Computed values

nitrogen-doped silicon (Fd-3m) with a substitutional dopant concentration of 9.2×10²⁰ cm⁻³ (1.85 at.%), periodic array of neutral dopants, at the undoped r2SCAN lattice, site symmetry 3m, no spin-orbit coupling; TASK on r2SCAN geometries (remark: not checked against measurements; another form is close in energy, and other methods may prefer it); shift ΔE of the lowest CBM-derived majority-spin level upon doping -0.055 eV; spectral weight (lowest level of the split CB edge, majority spin) 70 %; 2nd-lowest majority-spin CBM sublevel shift (doped minus undoped) 0.382 eV; spectral weight of the second-lowest level into which the conduction band edge splits (majority spin) 21 %
V_O near the a-Al2O3/a-InGa3Zn2O8 interface, 6.5 Å into the amorphous InGa3Zn2O8 from interface 2, at a site bonded to 1 Ga + 2 In + 1 Zn; HSE06 hybrid DFT (remark: one site in one model; a metastable level; the glass itself may hold the carrier; this method missed its lab check; includes rebonding); unrelaxed trap level (+1 → 0, initial-state geometry) above the valence band top of amorphous InGa3Zn2O8 3.06 eV; structural relaxation energy after vertical charging, q = +1 to q = 0 1.03 eV; unrelaxed trap level (0 → +1, initial-state geometry) above the valence band top of amorphous InGa3Zn2O8 0.84 eV; structural relaxation energy after vertical charging, q = 0 to q = +1 1.20 eV; mass-weighted atomic displacement on charge capture or emission, ΔQ (+1/0) 5.0 amu^½ Å
non-crystalline InGaZnO4, Zn atom (bonded to 4 O; to 5 O without the defect; 2.38 Å from the defect) at an O vacancy holding one H (charge -1; as H on metal; the missing O was bonded to 2 In and 1 Zn; nearest metals In at 2.0 Å, In at 2.1 Å, Zn at 2.4 Å, Ga at 2.8 Å and Ga at 2.9 Å); r2SCAN meta-GGA (remark: such values missed their lab check; a learned potential made the glass; metals trap two of the electrons, and in HSE06 such forms are almost never as stable as charge +1); C_Q (e²qQ/h) of ⁶⁷Zn 36.2 MHz; electric field gradient asymmetry parameter 0.69
an adlayer of Me-amd on Cu(111), 1.41 nm² cell, Me-amd: N,N'-dimethylacetamidinate; optB88-vdW//rev-vdW-DF2 (remark: not checked against measurements); mean energy of formation per adspecies at a surface density of 0.7 nm⁻², relative to CH4(g), NH3(g) and H2(g) 3.59 eV; mean energy of formation per adspecies at a surface density of 1.4 nm⁻², relative to CH4(g), NH3(g) and H2(g) 3.59 eV; mean energy of formation per adspecies at a surface density of 2.1 nm⁻², relative to CH4(g), NH3(g) and H2(g) 3.54 eV; mean energy of formation per adspecies at a surface density of 2.8 nm⁻², relative to CH4(g), NH3(g) and H2(g) 3.55 eV; mean energy of formation per adspecies at a surface density of 3.5 nm⁻², relative to CH4(g), NH3(g) and H2(g) 3.68 eV; mean energy of formation per adspecies at a surface density of 4.3 nm⁻², relative to CH4(g), NH3(g) and H2(g) 4.15 eV
amorphous multicomponent oxide with In, Ga and Zn cations in a mole ratio of 2:2:1, Ga atom (bonded to 5 O; 3.43 Å from the defect) at interstitial H (charge -1; as H on metal; nearest metals Zn at 1.6 Å, In at 2.3 Å, In at 2.6 Å, Ga at 3.4 Å and In at 3.6 Å); r2SCAN meta-GGA (remark: not checked against measurements; a learned potential made the glass; usually not the lowest form at this charge; without the cell's charged background, about 0.2 eV higher per unit of positive charge; with the core hole its sign may differ); ΔEB(Ga 1s, initial state) with respect to the pristine-film Ga average -0.15 eV; initial-state Ga 1s core-level shift (CLS) from the same atom's binding energy in the pristine structure -0.05 eV
bare TiN(100), reaction Ru(EtCp)(dmpd) → Ru(EtCp)* + dmpd* (Ru(EtCp)(dmpd) = (2,4-dimethylpentadienyl)(ethylcyclopentadienyl)ruthenium) at a full inhibitor layer of trimethoxy(propyl)silane (bound by Si(nPr)(OMe)3 → SiC5H13O2* + CH3O*; 1.7 per nm²), 1.78 nm² cell; optB88-vdW//r2SCAN+rVV10 (remark: not checked against measurements; a structure isn't fully relaxed; from a constrained structure, not a true saddle); energy of the transition state with respect to the separated reactants 4.30 eV; transition-state destabilization by the inhibitor (positive if raised), inhibited minus uninhibited surface at their respective best sites 4.31 eV
substitutional nitrogen impurity (N_O) in an amorphous oxide of In and Ga in the atomic ratio 1:2, at an O site originally bonded to Ga at 1.78 Å, In at 2.05 Å, In at 2.12 Å; r2SCAN meta-GGA (remark: a learned potential made the glass; not checked against measurements, and a related check on crystals missed; the RPA puts such levels lower in energy; one site in one model; includes a lasting rearrangement of the glass); (1+/1-) CTL below the CBM 0.96 eV
monolayer HfSe2 on a polar monolayer of α-In2Se3-type Ga2Se3, 1×1 on 1×1 cells, the polar layer strained to fit, the polar layer's dipole away from HfSe2, which lies on its sixfold side; r2SCAN+rVV10 (remark: not checked against measurements); HfSe2 VBM vs. vacuum below the polar layer -4.631 eV; conduction band edge difference (HfSe2 minus polar layer) -0.275 eV; HfSe2 conduction band edge position versus the vacuum level outside the polar layer's bottom surface -3.755 eV
gas-phase DEA reaction VS2 + e⁻ → VS + S⁻; CCSD(T)//ωB97X-D3(BJ) (remark: not checked against measurements; some of this molecule's thresholds have a large triples correction; spin-contaminated); 0 K thermochemical limit for the reaction 2.31 eV
AlH2(N(CH3)3) adsorbed on the W (110) facet; rev-vdW-DF2 (remark: some starts fell apart, so it may be short-lived); q_ads (Bader) 0.47 e; work-function difference between the surface with and without the adsorbate, one adsorbate per 1.14 nm² -1.93 eV; highest harmonic vibrational frequency of the adsorbate 3046 1/cm
β2(2×4) reconstruction of otherwise bare GaAs(001), reaction CH3* → CH3(g) (desorption of a radical) at a surface Ga atom at the trench's edge, a neighbouring As bears nothing, 2.55 nm² cell; RPBE//r2SCAN+rVV10 (remark: not checked against measurements); energy cost of desorption 1.21 eV
zinc-blende GaP, silicon on the gallium site, charge +1, no free-carrier scattering, 1e20 defects/cm³; PBEsol (partly with r2SCAN force constants) + T-matrix and Boltzmann transport (remark: the same calculation in r2SCAN missed its lab check on dopants that give free carriers; the defect's scattering is probably a little low); relative lowering of the 300 K lattice thermal conductivity 32 %; increase in thermal resistivity at 300 K 4.8 m K/kW
Si-O hydrolysis of Si(OH)3-OAl(OH)2(H2O) (Al silicate cluster) aided by H3PO4(aq), 3 further explicit waters, etchant at 1 mol/L, associative path; B3LYP-D4/C-PCM (remark: this method missed its lab check; the metal has fewer neighbors than in many solids, so may react far more easily than its film; the metal may hold too few waters; forms with a further bridge, which can be much lower, were left out); ΔG(lower → upper point) at T = 25 °C using the barrier-determining pair from ωB97M-V 82.2 kJ mol⁻¹
polar orthorhombic (Pca21) ZrO2 with Al on 12.5% of the cation sites, Ge on 6.25% of the cation sites and compensating vacancies on 3.12% of the O sites, stress-free, one quasi-random Zr26Al4Ge2O62 cell; HSE06 hybrid DFT (remark: not checked against measurements; the polar phase is strongly distorted); orientationally averaged ε∞ 4.36
4H-SiC in P63mc, interstitial Ta, net spin 1 μB at charge +2 and 0 μB at charge +1; r2SCAN meta-GGA (remark: such values missed their lab check); Franck–Condon energy EFC in final charge state +2, from the ground-state geometry of initial charge state +1 0.30 eV; SHR in charge state +2, from the geometry of charge state +1 6.8; effective vibrational energy ħΩ of the charge +2 state along the +2/+1 configuration coordinate 35 meV; Franck–Condon energy EFC in final charge state +1, from the ground-state geometry of initial charge state +2 0.30 eV; SHR in charge state +1, from the geometry of charge state +2 6.7; effective vibrational energy ħΩ of the charge +1 state along the +2/+1 configuration coordinate 36 meV
(101) face of α-cristobalite (SiO2) bearing 4.9 single silanol groups per square nanometer, reaction O-H* + RuO4 → O-RuO3(OH)*, 1.63 nm² cell; r2SCAN+rVV10 (remark: not checked against measurements); reaction energy from the separated reactants to the adsorbed products 0.50 eV